First-principles data

When rock-salt NaH is calculated with HSE06@PBE, the calculated smallest direct gap is 5.811 eV.
When Ba2MnTaO6 in Fm-3m is calculated with PBEsol, the magnetization M is 0.40 μ_B/atom.
We ran r2SCAN on Al2In3As2Sb3 in No. 8 (under biaxial strain of -2% in the (001) plane) and found that its calculated smallest direct gap is 0.527 eV.
When CuSbS2 in No. 160 is calculated with MACE-MPA-0 (machine-learned potential), the lowest optical phonon frequency at Γ (imaginary shown as negative) is 17.80 cm⁻¹.